Task: estimate the r²SCAN+rVV10 result for substitutional tin on the cadmium site (Sn_Cd) in magnesium cadmium telluride (Mg3CdTe4) in P-43m (an ordered alloy).
Answer: Bader charge of the Sn atom (defect charge +2) 0.89 e, Bader charge of the Sn atom (defect charge +1) 0.77 e and Bader charge of the Sn atom (defect charge 0) 0.71 e